At the RPBE//rev-vdW-DF2 level, SiCl₃I* decomposition to SiCl₃* + I* on the Si termination of C49-TiSi₂(021) in the a < c < b cell setting (remark: not checked against measurements) shows a reaction energy (each species adsorbed separately) of -0.92 eV.
According to rev-vdW-DF2, the surface reaction Ru(CH₃C(CH₂)CH₃)F₄(ads) → RuF₄(ads) + CH₃C(CH₂)CH₃(ads) on Al-terminated RuAl(100) (remark: this method puts whole depositions too far uphill) has a reaction energy (each species adsorbed separately) of 0.42 eV.